First-principles data

r2SCAN+rVV10 gives Al2Mo3N6 (P63/mcm) a theoretical VBM–CBM gap of 0.3 eV.
HSE06 predicts that GaSi3Se (P-3m1) has a theoretical VBM–CBM gap of 1.3 eV.
HSE06 gives Ca2PbGeTe4 (Pm) a theoretical VBM–CBM gap of 1.4 eV.
HSE06 gives Ga$_{2}$AlO$_{4}$ (R3m) a theoretical VBM–CBM gap of 3.1 eV.
G0W0 with spin-orbit coupling gives scandium bromide (R$\bar{3}$c) a theoretical VBM–CBM gap of 4.6 eV. As measured, ScBr3 (R-3) has an optical gap of 3.5 eV (p to d band edge, approximate, optical absorption).
HSE06 gives SbAs$_{9}$Cl$_{26}$ (P1) a theoretical VBM–CBM gap of 2.2 eV.
r2SCAN gives Ni$_{5}$Si$_{3}$ (C2/c) a theoretical VBM–CBM gap of 0.0 eV.
r2SCAN gives PmMg$_{2}$Cu$_{4}$Ge$_{4}$ (I4/mmm) (remark: 4f levels left out) a theoretical VBM–CBM gap of 0.0 eV.